Computed values

crystal	symmetry	case	theory	result	experiment
Mg$_{2}$SiO$_{4}$	P$\bar{3}$m1, #164	(0001)-plane biaxial strain: +0.5%	r²SCAN	a-axis lattice constant 5.955 Å; cell parameter along the c axis 4.765 Å; mass density 3.193 g cm⁻³; ⟨d$_{NN}$⟩ 1.769 Å; shortest Si nearest-neighbour distance 1.616 Å; longest Si bond length in the first coordination shell 1.657 Å	unstrained Mg2SiO4 (forsterite, Pnma): density 3.2 g/cm³ (specific gravity)
Ag$_{3}$Si	P6$_{3}$/mmc, #194	-	r2SCAN-L	ΔE$_{f}$ 0.24 eV per atom	-